| crystal | space group | system | functional | remark | result |
|---|---|---|---|---|---|
| dissociation of adsorbed CH₂OH into adsorbed HCHO and H on the N/Ti-terminated TiN(100) surface | - | - | rev-vdW-DF2 | not checked against measurements | reaction energy for separately adsorbed reactants and products 0.10 eV |
| sinoite (disilicon dinitride oxide) | - | oxygen divacancy, charge -1, spin 1/2, about Cs symmetry, nucleus: Si with 3 N at 1.76 to 1.83 Å and 1 Si at 2.44 Å, with the most spin, mean of 2 alike | HSE06 | the isotropic part lacks core polarization | eigenvalue of A(²⁹Si) closest to zero -12.6 MHz; ²⁹Si principal hyperfine coupling constant (intermediate in magnitude) 16.9 MHz; ²⁹Si principal hyperfine coupling constant of largest magnitude 19.0 MHz |
| palladium (Pd) | Fm3̄m, no. 225 | under (111)[11̄0] shear, all other stress components relaxed | r2SCAN | a lower, probably false magnetic state was set aside | strain perpendicular to the slip plane at a shear strain of 1.4% 0.0 %; strain perpendicular to the slip plane at a shear strain of 3.5% 0.1 %; strain perpendicular to the slip plane at a shear strain of 7% 0.3 %; strain perpendicular to the slip plane at a shear strain of 7.9% 0.3 %; strain perpendicular to the slip plane at a shear strain of 8.8% 0.3 %; strain perpendicular to the slip plane at a shear strain of 10.5% 0.4 % |
| amorphous SiO₂ surface with an OH density of 4.1 nm⁻² | - | reaction WF6 → WF5* + F* at a full inhibitor layer of (dimethylamino)trimethylsilane (bound by SiMe3(NMe2) + H* → SiC3H9* + C2H7N; 2.8 per nm²), less one molecule per cell,, at a gas pressure of 10 Pa, in a 1.45 nm² simulation cell | transition-state theory on r2SCAN+rVV10 | not checked against measurements; an unconfirmed saddle; one patch of a glass that a learned potential made; the slab has a lower form; with estimated vibrations | log10(ν / s⁻¹) of the reaction out of the adsorbed state at 400 °C 10.6; log k (base 10, k in s⁻¹) for the surface reaction from the adsorbed state at 400 °C 6.9 |
| OH_Te defect in free-standing single-layer 2H-MoTe₂ | - | - | rev-vdW-DF2 | the same atoms are lower as another defect; not checked against measurements | formation energy when neutral (from O2 gas, H2 gas and solid Te) -1.07 eV |
| the gas-phase ligand exchange Ta(CH3)3Cl2 + AlH3 → TaH(CH3)2Cl2 + AlH2(CH3) | - | - | ωB97X-D3(BJ) | - | molar reaction entropy Δ_rS at T = 298 K and p = 1 bar 32.3 J/(mol K); ΔZPE_rxn 3.7 kJ/mol |
| amorphous SiOCN (hydrogen content 11 at.%, cell composition Si₄₀O₄₀N₁₈C₁₀H₁₄) | - | one HCl molecule, at rest in the lowest-energy site of one cell, centered 3.17 Å from the nearest atom of the pristine glass, shortest contact H–N 1.87 Å | r2SCAN+rVV10 | the glass is a bond-switching model; for the intact gas, which may also react with the glass | net AIM charge on the molecule -0.05 e; intramolecular bond distance 1.324 Å; greatest distance moved by any atom of the glass 0.42 Å; strain energy stored in the glass 0.04 eV |
| first TS of Ge-Sn cleavage (GeSn cluster model Ge(OH)₃-SnH₃, etching species F⁻, aqueous) | - | 3 further explicit waters, etchant at 1 mol/L, associative path; at this point: Ge-F forms | B3LYP-D4/C-PCM | - | Ge–Sn(leaving group) distance 2.605 Å; abs(ν_imag) 76 cm-1; bond-forming Ge–F distance 2.432 Å; entering group–reaction centre–leaving group angle 74 ° |
| initially bare amorphous InGaZnO₄ slab with 6.0 O/nm² removed and 2 F added in place of each | - | cell area 1.16 nm² | r2SCAN+rVV10 | one patch of a glass that a learned potential made | number of broken back bonds per cell 0.0 |
| In-doped Σ17(410)[001] symmetric tilt grain boundary in fcc Cu | - | replacing the most tightly squeezed copper atom, one solute atom for every 0.79 nm² | r2SCAN | this method missed its lab check | segregation energy from substitutional solution in bulk copper (negative when the solute is bound) 0.38 eV |
| gas-phase reaction Ru(C6H6)(cod) → Ru(C6H6) + cod | - | cod: 1,5-cyclooctadiene | a collision-limit estimate on PBE0-D3(BJ) | not checked against measurements | upper limit of log10 k∞ (k∞ in s⁻¹) at 200 °C -17.9; upper limit of log10 k∞ (k∞ in s⁻¹) at 300 °C -11.2; upper limit of log10 k∞ (k∞ in s⁻¹) at 400 °C -6.5 |
| wurtzite CoO(0001) with 5.7 bridging OH per nm² (a model of cobalt's native oxide) | - | reaction MoCl5 → MoCl4* + Cl* at a full inhibitor layer of aniline (bound by aniline + OH* → C6H6N* + H2O; 3.6 per nm²), 1.40 nm² cell, gas at 10 Pa | transition-state theory on HSE06-D3(BJ)//r2SCAN+rVV10 | not checked against measurements; from a constrained structure, not a true saddle; its electronic state is in doubt; other bonds change too; the rate leaves out the wait in a deeper state, so may be far too fast; the top may be a constrained point on the way into the layer; with estimated vibrations | log10 of the backward rate constant (s⁻¹) at 400 °C -2.0 |
| gas-phase dissociation SbH2(tBu) → SbH2 + tBu | - | - | PBE0-D3(BJ)//ωB97X-D3(BJ) | not checked against measurements | bond strength (BDE, 0 K) 1.94 eV |
| Si(001)-(2×1) with H on the surrounding sites and one Sn atom in the nearest non-bonded equivalent top-layer site | - | reaction SiH2Cl2(g) → SiH2Cl* + Cl* (dissociative adsorption) at the two atoms of one dimer (bare Si and bare Si), surface supercell of 2.36 nm² | rev-vdW-DF2//r2SCAN+rVV10 | r2SCAN+rVV10 missed its lab check on barriers | E_a (relative to the adsorbed state) 0.08 eV; transition-state energy relative to the separated reactants -0.32 eV; energy barrier of the reverse step 1.92 eV; overall activation energy, largest rise from any state to a later one 0.08 eV |
| an isolated pair of neutral F and Mo atoms | - | lowest electronic state found, spin-unrestricted | scalar-relativistic ωB97M-V | unlike r2SCAN's | number of spin-up minus spin-down electrons with the atoms 1.4 Å apart 3 |
| hydroxylated α-Al2O3(0001), with 15.3 bridging OH per nm² | - | reaction O-H* + Si2Cl6 → O-Si(SiCl3)Cl2* + HCl (first ligand exchange; SiCl3 = trichlorosilyl), 1.37 nm² cell | rev-vdW-DF2//r2SCAN+rVV10 | not checked against measurements | energy change from the separated reactants to the separated products, at the energetically preferred site found -0.88 eV |
| Mo(110) surface with a 1/2 ML (2×1) oxygen overlayer in threefold sites | - | C atom (in C11H13Hf; bonded to H, 2 C and Hf; one of 10 alike) of reacted HfCp2Me2 (split into C11H13Hf (on O) and CH3 (on Mo)), areal coverage of 0.89 per square nanometer | r2SCAN ΔSCF on r2SCAN+rVV10 geometries | not checked against measurements; other products may be lower | core-level C 1s binding-energy shift (relative to C bonded to H, 2 C and Hf in gaseous HfCp2Me2, after adding the adsorbate-free surface's work function) -0.45 eV; initial-state part of the C 1s shift (relative to C bonded to H, 2 C and Hf in gaseous HfCp2Me2, after adding the adsorbate-free surface's work function) 1.22 eV; final-state (screening) part of the C 1s shift (relative to C bonded to H, 2 C and Hf in gaseous HfCp2Me2, after adding the adsorbate-free surface's work function) -1.67 eV |
| electron-attachment-induced fragmentation of vapor-phase MoI₃ into MoI₂⁻ and neutral I | - | - | CCSD(T)//ωB97X-D3(BJ) | not checked against measurements | thermochemical onset at 0 K -0.36 eV |
| polar orthorhombic (Pca21) ZrO₂ with Mg on 3.12% of the cation sites and compensating vacancies on 1.56% of the O sites | - | (111) film, -3% biaxial strain, Zr₃₁MgO₆₃ SQS cell, homogeneous polarization switching via Pbcm with O crossing the cation planes | r2SCAN+rVV10 | not checked against measurements | activation barrier for ferroelectric switching 101.6 meV per formula unit; energy offset of the reversed-polarization state from the starting state, without dopant migration -0.7 meV per formula unit; half of the polarisation reversal 2P_s along the c-axis 65.5 μC cm⁻²; out-of-plane spontaneous polarization 39.6 μC cm⁻² |
| free pair of neutral cobalt and germanium atoms | - | lowest-energy state found, with respect to the isolated atoms | scalar-relativistic LDA | not checked against measurements | pair potential V(r) at r = 1.2 Å 31.27 eV; pair potential V(r) at r = 1.3 Å 17.46 eV; pair potential V(r) at r = 1.4 Å 8.949 eV; pair potential V(r) at r = 1.5 Å 3.641 eV; pair potential V(r) at r = 1.6 Å 0.252 eV; pair potential V(r) at r = 1.8 Å -3.146 eV |
| hexafluoroacetylacetone (enol) adsorbed on bare β-Ga2O3(010) | - | coverage 0.73 per nm², reacted: split into C5HO2F6 (on Ga and O) and H (on O), 1 O-H bond opened | RPBE-D3//r2SCAN+rVV10 | not checked against measurements; the surface is metastable, as it has a lower form; other products may be lower | reactive adsorption energy relative to the gas-phase molecule (negative = exothermic) -2.15 eV |
| the gas-phase reaction B(NEtMe)3 + H2O → B(NEtMe)2(OH) + HNEtMe | - | - | CCSD(T)//PBE0-D3(BJ) | not checked against measurements | enthalpy of reaction at 298 K -27.4 kJ/mol |
| gas-phase reaction Ti(C5Me5)(OMe)3 + NH3 → Ti(NH2)(OMe)3 + C5Me5H | - | - | PBE0-D3(BJ) | not checked against measurements | enthalpy of reaction at 298 K 73.8 kJ/mol; ΔS of reaction at T = 298 K and p = 1 bar 61 J/(mol K) |
| gas-phase oxidative-addition intermediate (reactants Ru(CH₂CHCH₂)₂ + H₂, product RuH₂(CH₂CHCH₂)₂) | - | singlet state, after bond formation but before bond cleavage | PW6B95-D3(BJ)//ωB97X-D3(BJ) | not checked against measurements | H − H(separated reactants) at 298 K -58.3 kJ/mol |
| O atom loss from gaseous AsOI to form AsI | - | - | B2GP-PLYP-D3(BJ)//ωB97X-D3(BJ) | not checked against measurements | bond strength (BDE, 0 K) 5.01 eV |
| free pair of neutral strontium and lanthanum atoms | - | lowest electronic state found, head-on collision, vs. center-of-mass energy | scalar-relativistic Hartree-Fock | not checked against measurements | minimum interatomic separation R_min in a collision at 1000 eV 0.705 Å; minimum interatomic separation R_min in a collision at 3000 eV 0.501 Å |
| reaction Ru(chd)* + O* → Ru* + cyclo[CH(O)CH2CH2CHCHCH]* on Ru(10-11) | - | chd: 1,3-cyclohexadiene | rev-vdW-DF2 | the saddle is only one stage's, and another may be higher; DFT didn't follow the whole path | ruthenium-carbon distance in the activated complex (bond being broken) 3.96 Å; forming C-O bond distance at the TS 1.46 Å; ν_imag of the transition state (magnitude, slab frozen) 41 cm-1; Bader charge on the adsorbate in the transition state (net) -0.94 e; change in forward activation energy on including zero-point energy 0.02 eV |
| tetragonal perovskite lead(II) titanate | - | N interstitial | DD-RSH-CAM | this charge state isn't settled | nearest-neighbour distance d_NN of N (neighbour: O), charge +3 1.23 Å; nearest-neighbour distance d_NN of N (neighbour: O), charge 0 1.32 Å; nearest-neighbour distance d_NN of N (neighbour: O), charge -1 1.42 Å; nearest-neighbour distance d_NN of N (neighbour: Ti), charge -3 1.87 Å |
| Er-doped rocksalt AlN with 25% of the cation sites substituted | - | no applied stress, one SQS realization with cell contents Al₃₆Er₁₂N₄₈ | r2SCAN | the same calculation in r2SCAN+rVV10 missed its lab check | relative energy with respect to the wurtzite phase 380.5 meV per formula unit |
| monoclinic HfO2 | P21/c | Sn on Hf's site next to interstitial H, charge +1, atom: Hf with 7 O at 2.07 to 2.20 Å and 1 H at 2.39 Å, 2.4 Å from the defect | r2SCAN ΔSCF | such values missed their lab check, which had only other elements; the frozen core may make Hf's shifts 10 to 20% too large | Hf 4f core-level shift relative to the perfect crystal 0.36 eV; initial-state Hf 4f binding-energy shift with respect to the pristine crystal 0.36 eV; final-state contribution to the Hf 4f core-level shift relative to the perfect crystal 0.00 eV |
| wurtzite gallium mononitride | - | pair made of B incorporated on the Ga sublattice and B incorporated on the Ga sublattice, charge +1, spin 1/2, about C1 symmetry, nucleus: B with 3 N at 1.52 to 1.53 Å, part of the defect, 2.92 Å from the atom with the most spin | r2SCAN on HSE06 geometries | - | boron-11 quadrupole coupling constant (QCC) 3.59 MHz; N↑ − N↓ in the atom's Voronoi cell -0.001 electrons |
| otherwise H-passivated 4H-SiC(0001̄) surface with bilayer-high steps | - | reaction PH3(g) → PH2* + H* (dissociative adsorption; PH2 goes to the Si atom and H to the C atom) at an atom of a step's edge and the lower terrace's nearest (bare Si and bare C), surface supercell of 2.62 nm² | rev-vdW-DF2//r2SCAN+rVV10 | not checked against measurements | precursor-state adsorption energy before reaction (negative = bound) -1.34 eV; reaction energy from separated reactants to product -3.56 eV |